We ran r2SCAN + a Boltzmann size-effect model on tetragonal yttrium dicarbide (I4/mmm, No. 139) (monocrystalline, zero surface specularity, mean over crystallographic orientations) (remark: not checked against measurements; its bulk resistivity comes from a calculation that missed its lab check) and found that its ρ(295 K) of a square wire, w = h = 5 nm is 36.4 uOhm cm, its ρ(295 K) of a square wire, w = h = 10 nm is 25.4 uOhm cm, its ρ(295 K) of a square wire, w = h = 20 nm is 20.0 uOhm cm and its ρ(295 K) of a square wire, w = h = 50 nm is 16.9 uOhm cm. We ran r2SCAN ΔSCF on Si-site Mg neighboring Si-site As in quartz (silica) (P3₂21, No. 154) (charge -1, atom: As with 4 O at 1.62 to 1.71 Å, part of the defect) (remark: such values missed their lab check) and found that its As 3d XPS chemical shift vs. As on the Si site (q = +1) is -2.41 eV, its initial-state contribution to the As 3d core-level shift relative to substitutional As on the Si site in charge state +1 is -2.48 eV and its core-hole screening contribution to the As 3d binding-energy shift with respect to substitutional As_Si with charge +1 is 0.07 eV. We ran LAK on r2SCAN geometries on an In atom (bonded to 5 O; 3.76 Å from the defect) at an O vacancy holding one H (charge +1; as H on metal; the missing O was bonded to 2 In and 2 Zn; nearest metals Zn at 2.2 Å, In at 2.2 Å, Zn at 2.6 Å, Zn at 2.6 Å and In at 2.7 Å) in amorphous In-Ga-Zn oxide (In:Ga:Zn = 5:1:6) (remark: such values missed their lab check, which had only other elements; a learned potential made the glass) and found that its C_Q (e²qQ/h) of ¹¹⁵In is 155 MHz. We ran rev-vdW-DF2 on SiI3CH3 adsorbed on Mo/Si-terminated tetragonal MoSi2(110) and found that its shortest adsorbate-surface Si-Si bond length is 2.54 Å, its minimum bond length from adsorbed-species iodine to surface molybdenum is 2.84 Å, its intra-adsorbate C–H bond length is 1.10 Å, its intra-adsorbate C–Si bond length is 1.91 Å and its max. Si-I bond length (adsorbate) is 2.73 Å.